DFT results

ωB97M-V//r²SCAN+rVV10 predicts that B2H6 adsorbed on bare monoclinic HfO2(-111) (coverage 0.76 per nm², reacted: 1 of its B on 1 O, 3 of its H on 1 Hf, 1 of its B on 1 Hf, rearranged, and in the adsorbate 1 B-H bond opened) (remark: not checked against measurements; other products may be lower) has an energy change on reactive adsorption of the gas-phase molecule (negative if exothermic) of -1.87 eV.

transition-state theory on r²SCAN+rVV10 gives Si2H6 adsorbed on amorphous Al2O3 with 7.2 OH/nm² (1.11 nm² slab cell, gas phase at 10 Pa) (remark: not checked against measurements; includes a surface proton's move; one patch of a glass that a learned potential made; the slab has a lower form) a log10 of the equilibrium fractional coverage by the intact molecule at 250 °C, ignoring reactions of -6.3.

r²SCAN predicts that an O vacancy holding one H in amorphous In-Ga oxide (In:Ga = 1:5) (charge +1, with H bonded to Ga at 1.69 Å, Ga at 1.88 Å, and 2.39 Å from the nearest O) (remark: a learned potential made the glass; this method's wavenumbers just missed their lab check) has a highest harmonic vibrational frequency of H of 1533 1/cm and a q_Bader(H) of -0.50 e.

rev-vdW-DF2 gives Ru(tmm) adsorbed on Ru(10-11) (tmm: trimethylenemethane) a nearest-neighbour distance from adsorbate Ru to surface Ru of 2.35 angstrom, a nearest surface Ru distance from adsorbate C of 2.20 angstrom, a Ru–C bond distance in the adsorbate of 2.09 angstrom and a longest C-C bond length in the adsorbate of 1.47 angstrom.

RPBE//rev-vdW-DF2 gives CH3N(CH3)CH2C(CH3)O adsorbed on Ni/Si-terminated NiSi(010) (axes b < a < c) (remark: the same calculation in rev-vdW-DF2 missed its lab check) a chemisorption or physisorption energy (negative if bound) of -1.17 eV and a ΔE_form (ref. CH4(g), H2O(g), NH3(g), H2(g)) of 5.20 eV.

r²SCAN+rVV10 predicts that the reaction Si-H + NH3 → Si-NH2 + H2 of one molecule with one Si-H bond in hydrogenated amorphous silicon carbonitride (SiCN:H) with 21% H (modelled as Si46N32C26H28) (at one 1.49 Å bond picked as typical, with the attacked Si bonded to 1 H, 1 N and 2 C, and the leaving H to 1 Si, with the molecule beside it, before it reacts) (remark: the glass is a bond-switching model; other bonds change too) has a distance of the departing hydrogen atom from the attacked silicon atom of 1.54 angstrom, a r(Si_attacked–N_molecule) of 3.66 angstrom, an internuclear distance r from the transferred H to the N of the attacking molecule of 1.01 angstrom and an internuclear distance r between the leaving and transferred H atoms of 2.94 angstrom.

B3LYP-D4/C-PCM with no outer waters predicts that C2H8N2 (solvent: water) (singlet; ligand, in any protonation state: ethylenediamine) has a nitrogen–hydrogen bond length for the most positive hydrogen of 1.022 angstrom and a ZPE correction of 288.7 kJ mol⁻¹.

PBEsol predicts that Ir [Fm-3m] (in shear on (001) along [100], other stresses relaxed) (remark: not checked against measurements; in r2SCAN an instability sets in before the peak) has an engineering shear strain at peak shear stress of 14 %.

r²SCAN gives H_i near the SiO2/4H-SiC(1-100) interface (depth of 2.3 Å in amorphous SiO2 from interface 1, 1 O neighbor(s) in charge state +1, 1 O neighbor(s) in charge state -1) (remark: one site in one model; shallow levels aren't counted; probably a metastable form; the H stays a proton, with its electrons on the stack's own atoms; its depth differs with its charge) an equilibrium defect charge at EF − EV = 0, referenced to the 4H-SiC valence band of 1 e and an equilibrium charge state at EF = EC in 4H-SiC of -1 e.

a mean-field microkinetic model on optB88-vdW//rev-vdW-DF2 (worse than guessing on published processes) predicts that thermal ALD of CoSi2 on Si-terminated CoSi2(111) from CoCp(CO)2, then Si2H6 (doses: 10 Pa for 2 s then 100 Pa for 10 s, with 5 s purges) (remark: this model missed its lab check; growth from the precursor alone may be false; the model has no sink for the precursor's carbon, so any that stays limits growth; no growth of CoSi2, with solid C favoured; that may be false, as this functional puts deposition too far uphill; not yet steady) has a net GPC (Co, 200 °C) of 0.013 atoms/nm² and a net GPC (Si, 200 °C) of 0.027 atoms/nm².

ωB97M-V//ωB97X-D3(BJ) predicts that the gas-phase dissociation BH(NH3)⁻ (in loosely held pieces) → B(NH3) + H⁻ (remark: not checked against measurements; the ion is at best metastable; a dipole-bound anion wouldn't show in this basis) has a fragmentation energy at 0 K of 2.67 eV.

r²SCAN predicts that an O atom (bonded to 1 In and 3 Zn at 1.93 to 2.14 Å) in amorphous In-Zn oxide (In:Zn = 1:2) (defect-free, quenched sample 1) (remark: such values missed their lab check; a learned potential made the glass) has a C_Q (e²qQ/h) of ¹⁷O of -4.28 MHz and an asymmetry ηQ of the quadrupole coupling tensor of 0.64.